Task: estimate the B3LYP-D4/C-PCM with 12 explicit outer waters result for the monocation [Ba(OH)(H₂O)₇]⁺ in water solution (CN 8 dodecahedron, mult. = 1).
Answer: count of accepted hydrogen bonds from outer-sphere water 5